DFT results

At the r2SCAN+rVV10 level, Ba$_{4}$AsP$_{2}$ [I$\bar{4}$2d] shows a Fermi-level density of states of 1.01 per eV per atom.

According to r2SCAN+rVV10, Rb$_{2}$SrNpTe$_{4}$ (rubidium strontium neptunium telluride) [P2/m] has an absolute local spin moment on Np including SOC of 3.12 μB.

At the r2SCAN level, RbBrF$_{2}$ [P6$_{3}$/mmc] shows an E$_{form}$ of -1.9 eV atom⁻¹.

According to r2SCAN, La$_{13}$Gd$_{3}$O$_{24}$ (lanthanum gadolinium oxide) [P1] has a dE_g/dP of 9.4 meV/GPa, a calculated ∂E$_{g}$/∂(ln V) of -1.15 eV, a calculated volume deformation potential of the minimum direct band gap of -1.56 eV, a volume scaling exponent of the magnetic moment of 0.02 and a bulk modulus of 123 GPa.

According to r2SCAN+rVV10, Na$_{3}$Y$_{2}$PuTe$_{6}$ (sodium yttrium plutonium telluride) [C2/m] has a magnetic moment per atom of 0.0 μB/atom.

According to r2SCAN, SrZn$_{3}$Ge$_{2}$ (strontium zinc germanide) [C2/m] has an average net Bader charge per Sr atom of 1.39 e, an average net Bader charge per Zn atom of 0.13 e and an average net Bader charge per Ge atom of -0.89 e.

According to r2SCAN, Mg2CrIr5B2 [P4/mbm] has a Cr 3d contribution to N(E$_{F}$) in states per eV per Cr atom of 0.35, an Ir 5d contribution to N(E$_{F}$) in states per eV per Ir atom of 0.19 and a B 2p contribution to N(E$_{F}$) in states per eV per B atom of 0.12.

According to r2SCAN, SrLaNi8B2 [P6/mmm] has a mean Bader atomic volume of strontium of 14.7 Å3, a mean Bader atomic volume of lanthanum of 20.0 Å3, a mean Bader atomic volume of nickel of 12.8 Å3 and a mean Bader atomic volume of boron of 8.0 Å3.

According to r2SCAN, the La-Sc-Ir-Ga compound LaScIr$_{2}$Ga$_{2}$ [P$\bar{3}$m1] has a V/N of 20 A^3/atom.

At the HSE06 level, Na$_{2}$ZnGeSe$_{4}$ [I$\bar{4}$] shows a calculated smallest direct band-gap energy E$_{g}$,dir of 2.64 eV and a bandgap calculated with spin–orbit coupling (SOC) of 2.60 eV.

At the r2SCAN level, Fe$_{19}$GaN$_{5}$ (iron gallium nitride) [P4/m] shows a number of 3d electrons per iron atom in filled states of 6.6, a Fe 3d-band center vs. E$_{F}$ (occupied states) of -3.00 eV, a number of 4s electrons per gallium atom in filled states of 1.3, a Ga 4s-band center vs. E$_{F}$ (occupied states) of -7.85 eV, a number of 4p electrons per gallium atom in filled states of 2.7 and a Ga 4p-band center vs. E$_{F}$ (occupied states) of -3.89 eV.

At the r2SCAN level, HgRh(SO$_{4}$)$_{2}$ [P$\bar{1}$] shows a V/N of 14 A^3/atom.